{"compound": "NaAg2GaCl6", "space_group": "R3", "method": "r2SCAN+SOC", "hole effective mass (harmonic mean over directions) [m_e]": 2.991}
{"compound": "Zr2WAu", "space_group": "Fm-3m", "method": "PBEsol", "lowest q = 0 optical phonon frequency ν_opt (minus sign if imaginary) [cm⁻¹]": 115.2}
{"compound": "TiNbCSi", "space_group": "Pmm2", "method": "PBEsol", "Debye temperature from elastic constants [K]": 467.9}
{"compound": "Ti2PtAl3", "space_group": "R-3m", "method": "PET-OMat-S (machine-learned potential)", "V/N [A^3/atom]": 15.9}
{"compound": "Rb2SCl6", "space_group": "Fm-3m", "method": "r2SCAN", "formation energy from the elements [eV atom⁻¹]": -1.20}
{"compound": "La4C4SO3", "space_group": "Cm", "method": "PBEsol", "shear modulus (VRH average) [GPa]": 14.28, "Hill-averaged Young's modulus [GPa]": 39.64, "highest Gamma-point phonon wavenumber of the calculated cell [cm⁻¹]": 1870, "Poisson's ratio (Voigt–Reuss–Hill average)": 0.388, "polycrystalline longitudinal elastic wave velocity v_l [km/s]": 3.902, "polycrystalline transverse sound velocity [km/s]": 1.669}
{"compound": "CoPdNi4", "space_group": "Cmmm", "method": "r2SCAN", "remark": "without LO-TO splitting", "top zone-centre optical mode [cm⁻¹]": 275}
{"compound": "YTaN2", "space_group": "P63/mmc", "method": "PBEsol", "formation energy from the elements [eV atom⁻¹]": -1.63}